When Sc4N2O3 in C2/m is calculated with r²SCAN, the ρ is 3.808 g/cm³, the mean nearest-neighbor separation is 2.073 Å, the lattice parameter a is 10.38 Å, the unit-cell edge length b is 3.153 Å, the c is 8.040 Å and the angle between the a and c axes of the conventional cell is 122.0 deg.
We ran r²SCAN on Al2In6O in Fm-3m and found that its ρ is 6.187 g/cm³, its mean nearest-neighbor separation is 2.557 Å, its lattice parameter a is 9.340 Å and its d_avg (In site to first-shell neighbours) is 2.344 Å.
When RhLi in P-6m2 is calculated with r²SCAN, the ρ is 6.974 g/cm³, the mean nearest-neighbor separation is 2.644 Å, the lattice parameter a is 2.644 Å and the ⟨d⟩ from the Li site to its 12 NNs is 2.644 Å. In experiments on RhLi (P-6m2), a = 2.649, c = 4.357 Å (WC type).
We ran r²SCAN on SrBaSi4 in Immm and found that its ρ is 3.838 g/cm³, its mean nearest-neighbor separation is 2.716 Å, its lattice parameter a is 3.989 Å, its unit-cell edge length b is 7.446 Å, its c is 9.824 Å and its ⟨d⟩ from the Si site to its 4 NNs is 2.629 Å.
We ran r²SCAN on CuAgZnTiS4 in I-4 and found that its ρ is 4.239 g/cm³, its mean nearest-neighbor separation is 2.325 Å, its lattice parameter a is 5.463 Å, its c is 10.84 Å and its ⟨d⟩ from the Ti site to its 4 NNs is 2.294 Å.
When Sn2HfS3Se3 in R3 is calculated with r2SCAN+D3(BJ), the ρ is 5.578 g/cm³, the mean nearest-neighbor separation is 2.584 Å, the lattice parameter a is 6.483 Å, the c is 18.38 Å and the ⟨d⟩ from the Hf site to its 3 NNs is 2.510 Å.
When HgMg3Se4 in R-3m is calculated with PBEsol, the ρ is 5.809 g/cm³, the mean nearest-neighbor separation is 2.748 Å, the lattice parameter a is 3.907 Å, the c is 38.24 Å and the ⟨d⟩ from the Hg site to its 6 NNs is 2.831 Å.
We ran PBEsol on RhCo in Amm2 and found that its ρ is 11.06 g/cm³, its mean nearest-neighbor separation is 2.537 Å, its lattice parameter a is 4.163 Å, its unit-cell edge length b is 7.758 Å, its c is 4.515 Å and its ⟨d⟩ from the Rh site to its 12 NNs is 2.588 Å.